First-principles data

Bi1 Sb1 Se1 Te2 (#160), isolated sheet, 1 layer thick by r2SCAN+D4 (remark: doubtful) → IP 5.2 eV